According to CAM-B3LYP, vanadium at the strontium position in SrWO4 (C2/c) (1 out of 4) has a calculated gap between filled and empty levels of 6.351 eV, a net spin moment of the cell of 3 μB and a largest spin moment on one atom of 2.689 μB.
According to PBEsol, Cs2PdTe2 (Immm) has a volume of 37 Å³ per atom.
At the vdW-DF2 level, Ti5Ni6Al (Immm) shows a density of states within about 0.4 eV of the Fermi level of 1.139 states/eV per atom.
At the HSE06 level, a neutral V(Ga) center (5-fold site) in LaZnGa3 (P-1) (30-atom supercell, referenced to the pure elements) (remark: doubtful: it includes the strain energy of another functional's geometry) shows a formation energy of 1.0 eV.
At the BEEF-vdW level, a Ga(Zn) center in BaMgZn2Al2 (P-3m1) (1 out of 8) shows a density of states within about 0.4 eV of the Fermi level of 0.474 states/eV per atom.
According to HISS, the (0 1 0) surface of LiO3 (Imm2) (12.4-Å-thick slab) has a calculated band gap of 0.0 eV.
At the HSE06 level, Cd substituting for Ag (4-fold site) in Ag6SiSO8 (I41/amd) (1 in 12) shows a calculated widest gap near the Fermi level of 0.967 eV and a calculated gap between filled and empty levels of 0.000 eV.
According to r2SCAN+D3(BJ), a 2D sheet of Nb3S4 (P-3m1) (layer count 2) has a work function of 5.8 eV.
According to r2SCAN, an As(Si) center (site 3 of 5) in Si5C (P2/m) (1 out of 20) has a density of states within about 0.4 eV of the Fermi level of 0.104 states/eV per atom.
According to TM, a neutral Te(i) center in ordered YTe0.5S0.5 (P6_3/mmc) (supercell size: 32 atoms) has a density of states within about 0.4 eV of the Fermi level of 0.332 states/eV per atom.
At the r2SCAN level, the (1 0 1) surface of PdCo2Ge2 (P4/mbm) (8.8-Å-thick slab) (remark: doubtful) shows a surface energy of 1.3 J/m².
According to BKS (force field), the (1 1 0) surface of rutile-type SiO2 (8.9-Å-thick slab) has a surface energy of 3.0 J/m². When SiO2 (amorphous) is measured, the mean surface energy is 0.27 J/m² (surface enthalpy).